Calculated properties

- hexagonal Sn3Si3P8 (P-6), under an applied pressure of 1.5 GPa: PBEsol lattice parameter along the a axis 10.06 Å, length of lattice vector c 3.830 Å, mass per unit volume 3.404 g/cm3, nearest-neighbor distance averaged over all atoms 2.321 Å, min. Si–1NN distance 2.228 Å, distance from silicon to the furthest atom in its first coordination sphere 2.292 Å
- monoclinic NbTaAl6 (C2/m), -1% (001) biaxial strain: PBE lattice parameter along the a axis 9.333 Å, lattice constant b 3.818 Å, length of lattice vector c 7.740 Å, mass per unit volume 5.737 g/cm3, nearest-neighbor distance averaged over all atoms 2.716 Å, min. Al–1NN distance 2.712 Å